First-principles data

Within PET-OMat-S (machine-learned potential), Cr₂ZrHf₂N₅ (I4/mmm, tetragonal) is found to have a softest optical mode frequency at q = 0 (negative if unstable) of -70.22 cm⁻¹. InBN₂ (P3m1, trigonal) (constrained to the GaBN₂ lattice) was studied in DFT (PBEsol), where its softest optical mode frequency at q = 0 (negative if unstable) equals 149.0 cm⁻¹, its average high-frequency dielectric constant equals 6.836 and its long-wavelength refractive index n∞ averaged over polarisation directions equals 2.615. Within SevenNet-l3i5 (machine-learned potential), InBSF₄ (F4̄3m, cubic) is found to have a softest optical mode frequency at q = 0 (negative if unstable) of -100.1 cm⁻¹. Within rev-vdW-DF2, CdI2-type platinum diselenide (under uniaxial strain of +2% in the [0001] direction) is found to have a softest optical mode frequency at q = 0 (negative if unstable) of 164.0 cm⁻¹. Within optB88-vdW, 1T-niobium ditelluride (P3̄m1, trigonal) (+3.38% shear, axes [11̄00] and [0001]) is found to have a softest optical mode frequency at q = 0 (negative if unstable) of 101.5 cm⁻¹. Within GFN1-xTB (tight binding), In2AlP3 (I-4m2) is found to have a softest optical mode frequency at q = 0 (negative if unstable) of 56.08 cm⁻¹. Rb2Cs2PBr (R-3m) was studied in PET-MAD-S 1.6 (machine-learned potential), where its softest optical mode frequency at q = 0 (negative if unstable) equals 30.56 cm⁻¹. V6FePd (Pm-3) was studied in SevenNet-l3i5 (machine-learned potential), where its softest optical mode frequency at q = 0 (negative if unstable) equals 144.1 cm⁻¹. HfPbSi₂O₈ (Imm2, orthorhombic) was studied in SevenNet-0+D3(BJ) (machine-learned potential), where its softest optical mode frequency at q = 0 (negative if unstable) equals -199.9 cm⁻¹. Within optB88-vdW, Re2S3Se (P3m1) is found to have a softest optical mode frequency at q = 0 (negative if unstable) of 27.33 cm⁻¹. Within PET-OMAD-S (machine-learned potential), CSi₃ (P3m1, trigonal) is found to have a softest optical mode frequency at q = 0 (negative if unstable) of 163.2 cm⁻¹. Within PET-OMat-S (machine-learned potential), Sn₂HfBa₃S₉ (Cmmm, orthorhombic) is found to have a softest optical mode frequency at q = 0 (negative if unstable) of -83.79 cm⁻¹. Al₃Co (Pm3̄m, cubic) (under uniaxial strain of -3% in the [111] direction) was studied in DFT (PBEsol), where its softest optical mode frequency at q = 0 (negative if unstable) equals 141.1 cm⁻¹. NbHfCN (P3m1, trigonal) was studied in PET-OMAD-S (machine-learned potential), where its softest optical mode frequency at q = 0 (negative if unstable) equals 155.8 cm⁻¹. cubic cesium lead fluoride (-1% (001) biaxial strain) was studied in WC, where its softest optical mode frequency at q = 0 (negative if unstable) equals -88.49 cm⁻¹. Within PET-MAD-S 1.6 (machine-learned potential), titanium orthosilicate (Cmmm, orthorhombic) ((010)-plane biaxial strain: +1.5%, cell clamped out of plane) is found to have a softest optical mode frequency at q = 0 (negative if unstable) of -76.98 cm⁻¹. Within PET-OMat-S+D3(BJ) (machine-learned potential), BiNb₂TaO₁₀ (P4̄, tetragonal) is found to have a softest optical mode frequency at q = 0 (negative if unstable) of 47.96 cm⁻¹. Within Tersoff (force field), ordered Ge₀.₂₅Si₀.₇₅ (Pmn2₁, orthorhombic) (+1.5% (010) biaxial strain) is found to have a softest optical mode frequency at q = 0 (negative if unstable) of 133.9 cm⁻¹. PbSiC₂ (P3m1, trigonal) (-0.5% (101̄0) biaxial strain) was studied in DFT (PBE), where its softest optical mode frequency at q = 0 (negative if unstable) equals 136.3 cm⁻¹. Within DFT (PBE), ordered In₀.₆Ga₀.₄N (R3m, rhombohedral) is found to have a softest optical mode frequency at q = 0 (negative if unstable) of 55.46 cm⁻¹. ordered Sn₀.₃₇₅Si₀.₆₂₅ (P4̄3m, cubic) (under uniaxial strain of +1.2% in the [111] direction) was studied in GFN1-xTB (tight binding), where its softest optical mode frequency at q = 0 (negative if unstable) equals 30.87 cm⁻¹. Within SevenNet-l3i5 (machine-learned potential), Si₂CO₆ (C222, orthorhombic) is found to have a softest optical mode frequency at q = 0 (negative if unstable) of -132.8 cm⁻¹. AlTlZrAs₂ (P4̄m2, tetragonal) was studied in PET-OMat-S (machine-learned potential), where its softest optical mode frequency at q = 0 (negative if unstable) equals 38.76 cm⁻¹. Within DFT (PBE), InAlPSb (Pmm2) (+4.5% shear strain between [010] and [100]) is found to have a softest optical mode frequency at q = 0 (negative if unstable) of 65.03 cm⁻¹.